Simulation summary

Fe3Pt4Al (P4/mmm) / r²SCAN / maximum local magnetic moment 3.33 μB / net magnetization 1.12 T / spin polarization ratio at the Fermi energy (absolute value) 58 % / energy change from FM to the most stable non-FM ordering 30 meV per magnetic atom
Co3SnTi2 (P-3m1, #164) / r²SCAN / B0 168 GPa
ZrGeTe (P4/nmm) / r2SCAN+rVV10 / formation enthalpy -0.92 eV/atom
B1 HfN, no spin / r²SCAN / formation enthalpy -1.88 eV/atom; vs observed: HfN (B1, Fm-3m): formation enthalpy = -88.2 kcal/mol (298 K)
Ge2O6Ti (P-31m, #162) / r²SCAN / formation enthalpy -2.25 eV/atom
Ca2MgSb2 (Pnma) / r2SCAN+rVV10 / theoretical band gap Eg 0.63 eV
AlOs (Pm-3m, #221) / r²SCAN / net magnetization 0.00 μ_B/atom
CoIr4(121) surface (I4/m, #87) / RPBE (remark: on (121), C next to Ir, O to Co and Ir) / dissociative adsorption barrier of gas-phase CO2 (RPBE) 0.905 eV / RPBE dissociative adsorption energy of CO2 (adjacent fragments) -0.46 eV / RPBE transition-state energy for CO2 dissociation 0.91 eV
As2BaGa2 (P21/c, #14) / derived from HSE06, and from the study of doping limits (r2SCAN, against HSE06's band edges) / energy difference between the n-type and p-type doping limits 1.91 eV
Ga5Rh2(10-1) surface (C2/c, #15) / r²SCAN / work function 4.37 eV
P3Sc4Te(20-23) surface (P63/mmc, #194) / r²SCAN / specific surface energy 1.23 J/m2
Ba4In2S5Te2(100) surface (P4/mbm, #127) / r2SCAN+rVV10 (remark: about 1.3 eV less on a face of like energy) / electron affinity at the semilocal level 2.70 eV / IE (semilocal DFT) 5.09 eV